First-principles data

| formula | space group | case | theory | remark | result |
|---|---|---|---|---|---|
| tetragonal La2Pd3RuGe4 | P-4m2 | neutral germanium vacancy (V_Ge) (site 1 of 3), supercell size: 30 atoms, reference: pure elements | optB88-vdW | doubtful: it includes the strain energy of another functional's geometry | ΔEf 0.80 eV |
| cubic AgAl | Fd-3m | zinc dopant on an aluminum site (Zn_Al), 1 out of 16 | DFT (r2SCAN) | - | a 8.070 Å; average distance from the dopant site to its 12 nearest neighbors 2.851 Å; atomic volume change ΔΩ/Ω0 -0.259 % |